Calculated properties

Crystal & Space group & Functional & Result & experimental value \\
\hline
KHgSb & P63/mmc & r²SCAN+rVV10 & plasmonic quality factor −ε$_{1}$/ε$_{2}$ at 633 nm 0.00; power reflection coefficient at 633 nm 34 %; visible light transmittance of a film 10 nm thick 31 %; polarised reflectance contrast ΔR at 633 nm 13 points; mean interband contribution to Im ε between 800 and 2500 nm 8.3; average 700–1350 nm optical absorption per particle volume for a small spherical nanoparticle in water 3.1 μm² per μm³ & - \\
As$_{2}$S$_{3}$ (arsenic trisulfide) & P2$_{1}$ & hybrid DFT (HSE06) & calculated energy band gap 2.56 eV & As2S3 (amorphous): band gap 2.4 eV \\
Rb6K2O & I4/mmm & r²SCAN+rVV10 & atomic volume 67.7 Å³/atom & - \\
YBiCu2S4 & P2/m, #10 & hybrid DFT (HSE06) & calculated energy band gap 1.21 eV & - \\
B2 YZn & - & DFT-PBE & ρ$_{calc}$ 5.58 g/cm3; energy relative to competing phases -54 meV/atom; cohesive energy per atom 3.01 eV/atom; Fermi-level density of states 1.32 per eV per atom & - \\
LiY$_{2}$Ga & Fm-3m & DFT-PBEsol & ω$_{ln}$ 15.5 meV; λ⟨ω²⟩ 75 meV²; superconducting thermodynamic critical field B$_{c}$ at T = 0 K 0 mT & - \\
tolbachite (CuCl2) & C2/m & r²SCAN+rVV10 & formation energy per atom -0.80 eV/atom & formation enthalpy -220 kJ/mol (298 K) \\
half-Heusler ScNiBi & F-43m & r²SCAN+rVV10 & atomic volume 19.7 Å³/atom & - \\
Sc$_{3}$SbO$_{7}$ & R-3c & DFT (r2SCAN) & ρ$_{calc}$ 4.56 g/cm3; energy relative to competing phases 152 meV/atom; cohesive energy per atom 6.14 eV/atom & - \\
Ca$_{4}$GeSeS$_{4}$ & I4 & hybrid DFT (HSE06) & calculated energy band gap 2.70 eV & - \\
TiTeSe & P2/m & DFT (r2SCAN) & ρ$_{calc}$ 5.38 g/cm3; energy relative to competing phases 15 meV/atom; cohesive energy per atom 4.22 eV/atom; Fermi-level density of states 0.28 per eV per atom & TiTeSe (CdI2 type, P-3m1): density 5.79 g/cm³ (X-ray diffraction) \\
ScRuB2 & Pnma & DFT (r2SCAN) & atomic volume 11.2 Å³/atom & - \\
La$_{2}$SnS$_{4}$ & I-42d & r²SCAN, of the electrons alone, at long wavelengths & refractive index anisotropy (Δn) 0.073; refractive index (RI) 3.026 & - \\
CsC$_{8}$ (cesium graphite) & P6/mmm & DFT (r2SCAN) & r2SCAN superconducting coherence length in the clean limit 2865 nm; London magnetic penetration depth of the defect-free crystal from r2SCAN 60 nm; λ⟨ω²⟩ (r2SCAN) 5111 meV²; α²F-weighted log-average phonon energy from r2SCAN 43.2 meV & - \\
ZnIn$_{2}$Se$_{3}$S & Amm2 & optB86b-vdW & atomic volume 26.9 Å³/atom & - \\
BaHg & Pm-3m & linear response in PBEsol, with spin-orbit coupling & electron-phonon coupling constant λ including spin-orbit coupling 0.44 & - \\
KAg$_{2}$VS$_{4}$ & I-42m & DFT (r2SCAN) & magnetic moment per atom 0.00 μB per atom & - \\
BaSrTi2O6 & Pmm2 & DFT (r2SCAN) & static k value 101.9 & Ba0.5Sr0.5TiO3 (alloy, Pm-3m): static permittivity 1994 (ceramic, 298 K, at 100 MHz) \\
K$_{4}$Al$_{3}$Si$_{3}$O$_{12}$Cl & P-43n & r²SCAN, for one domain at 0 K & magnitude of the longitudinal piezoelectric coefficient d$_{33}$ along c 0.0 pC/N & - \\
Pb2MgWO6 & R3 & hybrid DFT (HSE06) & electronic contribution to the dielectric constant 5.32; lowest zone-centre optical mode frequency 47 1/cm; ω$_{max}$(Γ) with LO–TO splitting 843 1/cm & - \\
SrCoO$_{2}$ & Fmmm & hybrid DFT (HSE06) & calculated direct gap E$_{g}$^dir 2.73 eV & - \\
Li$_{4}$PdCd$_{3}$ & I4/mmm & DFT (r2SCAN) & shear modulus 16 GPa; tensile modulus 43 GPa & - \\
KCaBr3 & Cmcm & r²SCAN+rVV10 & ρ$_{calc}$ 3.37 g/cm3; energy relative to competing phases -20 meV/atom; cohesive energy per atom 3.72 eV/atom & - \\
KSnF$_{3}$ (potassium trifluorostannate(II)) & R3c & r²SCAN+rVV10 & highest Γ-point phonon frequency without LO–TO splitting 463 1/cm; frequency of the most intense Raman mode in the 120–400 cm⁻¹ range 345 1/cm; Raman efficiency of the most intense line between 120 and 400 cm⁻¹ 52.9 10⁻⁹ per cm and steradian; total Raman scattering efficiency in the 120–400 cm⁻¹ range (excluding LO modes) 115.9 10⁻⁹ per cm and steradian; Raman area ratio A$_{peak}$/A$_{total}$ (strongest peak within 120–400 cm⁻¹ over full spectrum) 22 % & - \\